{"compound": "the reaction MoOBr* → MoBr* + O* on Si-terminated Mo3Si(110)", "method": "harmonic transition-state theory on optB88-vdW//rev-vdW-DF2", "remark": "the same calculation in rev-vdW-DF2 missed its lab check on barriers", "base-10 logarithm of the forward reaction rate constant in s⁻¹ at 200 °C": 4.1, "base-10 logarithm of the forward reaction rate constant in s⁻¹ at 300 °C": 5.7, "base-10 logarithm of the forward reaction rate constant in s⁻¹ at 400 °C": 6.8, "log10 of the reverse reaction rate per site in s⁻¹ at unit coverages and 300 °C": 8.3}
{"compound": "CH3CH(CH3)NCHCHNC(CH3)CH3* dissociation to CH3CH(CH3)NCHCHNC(CH2)CH3* + H* on the CoAl(110) surface exposing both Al and Co", "method": "harmonic transition-state theory on r2SCAN+rVV10//rev-vdW-DF2", "remark": "the same calculation in rev-vdW-DF2 missed its lab check on barriers; the program warned about an electronic state; the slab's lower magnetic state isn't used", "base-10 logarithm of the forward reaction rate constant in s⁻¹ at 200 °C": 7.7, "base-10 logarithm of the forward reaction rate constant in s⁻¹ at 300 °C": 8.8, "base-10 logarithm of the forward reaction rate constant in s⁻¹ at 400 °C": 9.5, "log10 of the reverse reaction rate per site in s⁻¹ at unit coverages and 300 °C": -0.2}
{"compound": "reaction cyclo[CH2CHCHCHCHCH]* → C6H6* + H* on Al-terminated RuAl(100)", "method": "harmonic transition-state theory on optB88-vdW//rev-vdW-DF2", "remark": "the same calculation in rev-vdW-DF2 missed its lab check on barriers", "base-10 logarithm of the forward reaction rate constant in s⁻¹ at 200 °C": 5.0, "base-10 logarithm of the forward reaction rate constant in s⁻¹ at 300 °C": 6.7, "base-10 logarithm of the forward reaction rate constant in s⁻¹ at 400 °C": 7.8, "log10 of the reverse reaction rate per site in s⁻¹ at unit coverages and 300 °C": 4.3}
{"compound": "splitting of surface-bound SiO into adsorbed oxygen and silicon atoms on Ru(0001)", "method": "harmonic transition-state theory on RPBE//rev-vdW-DF2", "base-10 logarithm of the forward reaction rate constant in s⁻¹ at 200 °C": 5.5, "base-10 logarithm of the forward reaction rate constant in s⁻¹ at 300 °C": 6.8, "base-10 logarithm of the forward reaction rate constant in s⁻¹ at 400 °C": 7.7, "log10 of the reverse reaction rate per site in s⁻¹ at unit coverages and 300 °C": 5.1, "log10 of the reaction probability per gas-surface collision at 300 °C": 0.0}